With r2SCAN+rVV10, we obtain for the reaction P=O + HF → P(F)-OH of one molecule with one P=O bond in P-doped silica glass (PSG, atomic P/Si = 1/8, Si$_{32}$P$_4$O$_{74}$ supercell) (at one 1.46 Å bond picked as typical, with the attacked P bonded to 4 O, and the double bond's O to 1 P, at the transition state) (remark: the glass is a bond-switching model) an imaginary normal-mode frequency with the remainder of the glass matrix immobilized of 309 1/cm, a distance from the attacked P to the double bond's O of 1.55 Å, a P(attacked)–F(molecule) distance of 2.22 angstrom, an internuclear distance r from the transferred H to the F of the attacking molecule of 1.45 angstrom and a distance from the double bond's O to the transferred H of 1.04 Å.
With r2SCAN+rVV10, we obtain for the reaction Si-CH3 + CH3OH → Si-OCH3 + CH4 of one molecule with one Si-CH3 bond in amorphous organosilicate dielectric (SiCOH) averaging 0.67 methyl groups per silicon atom (simulated as Si$_{27}$C$_{18}$O$_{45}$H$_{54}$) (TS for breaking one 1.83 Å Si-C bond singled out for low TS energy, attacked Si center bearing 3 O and 1 C, outgoing C attached to 3 H and 1 Si with its other bonds 111°, 111° and 111° from the one that breaks) (remark: the glass is a bond-switching model) an imaginary normal-mode frequency with the remainder of the glass matrix immobilized of 1088 1/cm, a Si(attacked)–C(leaving) distance of 2.20 angstrom, a Si(attacked)–O(molecule) distance of 1.78 angstrom, an internuclear distance r from the transferred H to the O of the attacking molecule of 1.14 angstrom and a distance of the transferred hydrogen atom from the leaving carbon atom of 1.45 angstrom.
With r2SCAN+rVV10, we obtain for the reaction Si-H + H2O → Si-OH + H2 of one molecule with one Si-H bond in hydrogenated amorphous silicon carbonitride (SiCN:H) with 39% H (modelled as Si36N22C28H54) (at one 1.49 Å bond picked as typical, with the attacked Si bonded to 1 H, 1 N and 2 C, and the leaving H to 1 Si, at the transition state) (remark: the glass is a bond-switching model) an imaginary normal-mode frequency with the remainder of the glass matrix immobilized of 1018 1/cm, a Si(attacked)–H(leaving) distance of 1.74 angstrom, a Si(attacked)–O(molecule) distance of 1.98 angstrom, an internuclear distance r from the transferred H to the O of the attacking molecule of 1.26 angstrom and a leaving-H to transferred-H distance of 0.97 angstrom.
With r2SCAN+rVV10, we obtain for the reaction Si-CH3 + HF → Si-F + CH4 of one molecule with one Si-CH3 bond in hydrogenated amorphous silicon carbide (SiC:H) with 42% H (modelled as Si40C44H60) (at one 1.88 Å bond picked as typical, with the attacked Si bonded to 1 H and 3 C, and the leaving C to 3 H and 1 Si at angles of 109°, 111° and 115° to the bond, at the transition state) (remark: the glass is a bond-switching model) an imaginary normal-mode frequency with the remainder of the glass matrix immobilized of 295 1/cm, a Si(attacked)–C(leaving) distance of 2.32 angstrom, a Si(attacked)–F(molecule) distance of 2.57 angstrom, an internuclear distance r from the transferred H to the F of the attacking molecule of 1.46 angstrom and a distance of the transferred hydrogen atom from the leaving carbon atom of 1.19 angstrom.